Computed values

At the optB88-vdW//rev-vdW-DF2 level, the reaction Mo(C6H6)2* → Mo(C6H6)* + C6H6* on Mo(110) precovered with 4.6 H per nm² (1.75 nm² cell) (remark: the same calculation in rev-vdW-DF2 missed its lab check on clean surfaces' barriers; a lower path, on which other bonds change too, may exist; the path may rise further; only an estimate, as no saddle converged) shows a transition-state energy relative to the adsorbed reactant of 1.14 eV.
According to scalar-relativistic r2SCAN, a neutral Li atom interacting with a neutral Se atom in vacuum (spin treatment: unrestricted, state: lowest found) has a number of unpaired electrons (nα − nβ) at r = 0.8 Å of 1, a number of unpaired electrons (nα − nβ) at r = 0.9 Å of 1, a number of unpaired electrons (nα − nβ) at r = 1 Å of 1, a number of unpaired electrons (nα − nβ) at r = 1.1 Å of 1, a number of unpaired electrons (nα − nβ) at r = 1.2 Å of 1 and a number of unpaired electrons (nα − nβ) at r = 1.3 Å of 1.
At the RPBE on r2SCAN+rVV10 geometries level, a shorted capacitor of wurtzite GaN (0001) between Ta-ended TaN(111) electrodes (8 cation planes thick, rock-salt TaN strained to fit the film, single domain) (remark: not checked against measurements; an interface reacted; a band edge is near the Fermi level in r2SCAN+rVV10, so carriers may spill into the film) shows an electric field across the film thickness (negative when opposing the polarisation) of -2.4 MV/cm.
According to HSE06+rVV10 on r2SCAN+rVV10 geometries, single Nb atom on suspended graphene with a hexavacancy (one C6 ring missing) whose 6 rim atoms are each saturated with one F (remark: the same calculation in r2SCAN+rVV10 missed its lab check; a lower state that displaces an atom of the sheet isn't counted) has an adsorption energy at the most stable site, relative to the isolated atom (positive = bound) of 1.67 eV and an energy at the global minimum site vs. adatom on the pristine sheet of -0.47 eV.